Crystal	Space group	Case	Functional	Remark	Result
Ti10Ga6C	P-31m	-	PBEsol	-	mean density of states in a window of roughly ±0.4 eV centred on EF 0.922 states/eV per atom
Na2ScCrO4	P2/m	neutral V_O defect (6-fold site), 32-atom cell, from the pure elements	PBEsol	-	E_f 6.01 eV
Ge7Si7C2	Cm	neutral V_Ge defect (site 3 of 7), 32-atom cell	HSE06	-	computed energy separation between the highest filled and lowest empty states 0.000 eV
CdZn5S6	R3	neutral S interstitial, 24-atom cell, from the pure elements	PET-OMat-S (machine-learned potential)	-	E_f 1.66 eV
Ti3Mn8Ga	P3m1	Mg substituting for Ti (next to 12 Mn and 4 Ti), 1 in 9	r2SCAN+rVV10+SOC	-	substitution energy E_sub 1.54 eV
Au2SnSb	R-3m	(11-20) surface, 8.1 Å film	SCAN+rVV10	doubtful: it includes the strain energy of another functional's geometry	surface energy σ 0.86 J/m²
Zr3Pd2Al	P4/mmm	Y_Zr defect (next to 4 Al, 4 Pd and 4 Zr), 1 in 12	PBEsol	-	substitution energy E_sub 0.29 eV
CrMn2Si(110) slab	P4/mmm	3.9 Å film	PBEsol+SOC	doubtful: the average over energy may be far from the value at the Fermi level itself, and can even change the other way	mean density of states in a window of roughly ±0.2 eV centred on EF 0.740 states/eV per atom